N2 adsorbed on the nitrogen-terminated (10-11) face of epsilon-phase TaN by r2SCAN+rVV10//rev-vdW-DF2 (remark: the same calculation in rev-vdW-DF2 missed its lab check on binding energies) -> harmonic free energy of adsorption at 10 Pa (200 °C) -0.82 eV, harmonic free energy of adsorption at 10 Pa (300 °C) -0.57 eV, harmonic free energy of adsorption at 10 Pa (400 °C) -0.32 eV